According to optB86b-vdW on r2SCAN geometries, Sc dissolved in orthorhombic dinickel silicide in Pnma, no. 62 (element-rich limits at μi = μi(pure element) or where a vacancy formation energy reaches zero, other compounds neglected) (remark: the same calculation in r2SCAN missed its lab check) has a Ni-rich equilibrium activation enthalpy of diffusion via V_Ni, with its most stable site as the zero of energy of 4.17 eV and an equilibrium activation energy Q for diffusion via Ni vacancies in the Si-rich limit, measured from its lowest-energy site of 1.86 eV.

According to PBEsol on r2SCAN geometries, dissolved Zn in Ni2Al3 in P-3m1 (rich limits set by the pure elements or spontaneous vacancies, ignoring other compounds) (remark: the same calculation in r2SCAN missed its lab check; this route is in doubt) has a Ni-rich equilibrium activation enthalpy of diffusion via V_Ni, with its most stable site as the zero of energy of 6.43 eV, an equilibrium activation energy Q for diffusion via Al vacancies in the Ni-rich limit, measured from its lowest-energy site of 2.74 eV, an equilibrium activation energy Q for diffusion via Ni vacancies in the Al-rich limit, measured from its lowest-energy site of 3.23 eV and an Al-rich equilibrium activation enthalpy of diffusion via V_Al, with its most stable site as the zero of energy of 4.72 eV.

According to r2SCAN, dissolved Fe in NiSi2 in Fm-3m (rich limits set by the pure elements or spontaneous vacancies, ignoring other compounds) (remark: this method missed its lab check) has a Ni-rich equilibrium activation enthalpy of diffusion via V_Ni, with its most stable site as the zero of energy of 6.24 eV and an equilibrium activation energy Q for diffusion via Ni vacancies in the Si-rich limit, measured from its lowest-energy site of 5.90 eV.